## HgIn4SnS8 (space group R3m)
r²SCAN results
L*: 58
colour parameter a*: 0.00
b*: -5
C* (CIELAB color): 5

## MnSc₂TeO₈ (space group Cmmm)
r²SCAN+U results
bulk modulus: 188 GPa